DFT results

crystal	space group	method	electron DOS effective mass [m_0]	effective density of states for electrons at T = 300 K [per cm³]	energy separation to the next conduction band of the same spin [eV]	effective mass (holes) [m_0]	hole DOS effective mass [m_0]	effective density of states at the valence band edge at 300 K [per cm³]
V2O3	P-1	r2SCAN+U	17	1.8e+21	0.03	26	10	8.1e+20